Simulation summary

Crystal & Symmetry & Method & Result \\
\hline
Ca$_2$Pd$_4$Sn$_3$Sb & P$\bar{4}$m2 & DFT-r2SCAN & field gradient Vzz (Ca) 0.47 ×10²¹ V/m²; field gradient's asymmetry (Ca) 0.82; quadrupole coupling size (Ca) 0.463 MHz; highest NQR line (Ca) 0.092 MHz; field gradient Vzz (Sb) -15.5 ×10²¹ V/m²; field gradient's asymmetry (Sb) 0.00 \\
Y(SeO$_3$)$_2$ & P2$_1$/c & DFT-r2SCAN & energy above hull 86 meV/atom; cohesive energy 4.54 eV/atom; density 4.35 g/cm³ \\